{"compound": "bare Mo(110)", "system": "band of the symmetric Mo-C stretch of C bonded to two C and two Mo (mixed with the symmetric Mo-C stretch of CH bonded to two C and two Mo; skeletal bend at CH bonded to two C and two Mo; one mode per cell) at the reacting site after the step C5H5* → C5H4* + H* (earlier: Cp is adsorbed alone), 1.1 nm² cell", "method": "DFT (PBEsol)", "remark": "not checked against measurements; the product may have lower forms", "IIR per cell (E ⊥ surface) [km/mol]": 0.2}
{"compound": "amorphous SiO2 surface with 4.1 OH groups per nm²", "system": "band of the bend of OH bonded to Si (the 2nd highest in wavenumber of 3 such; 2 modes per cell) at the reacting site before the step O-H* + O-MoOCl3* → (O)2MoOCl2* + HCl (earlier: MoOCl4 binds at O-H and loses Cl as HCl), simulation cell of 1.5 nm²", "method": "r2SCAN+rVV10", "remark": "not checked against measurements; one small patch, and a learned potential made the glass", "IIR per cell (E ⊥ surface) [km/mol]": 6.6}
{"compound": "amorphous InGaZnO4 surface with 6.9 OH groups per nm²", "system": "band of the Al-Cl stretch of Cl bonded to Al (mixed with the Zn-O stretch of O bonded to Al and two Zn; one mode per cell) at the reacting site after the step O-H* + O-AlCl2* → (O)2AlCl* + HCl (earlier: AlCl3 monomer binds at O-H and loses Cl as HCl), simulation cell of 1.2 nm²", "method": "DFT (PBEsol)", "remark": "not checked against measurements; one small patch, and a learned potential made the glass; other bonds also changed, which the equation doesn't show; the product may have lower forms; less sure, as it couples to atoms that were held", "IIR per cell (E ⊥ surface) [km/mol]": 20}
{"compound": "clean Si0.75Ge0.25(001)-2×1", "system": "band of the Si-H stretch of SiH bonded to Ge and two Si (one mode per cell) at the reacting site after the step GeH4(g) → GeH3* + H* (at the two atoms of one dimer (bare Si and bare Si)), 2.4 nm² cell", "method": "rev-vdW-DF2", "remark": "not checked against measurements; the product may have lower forms", "IIR per cell (E ⊥ surface) [km/mol]": 14}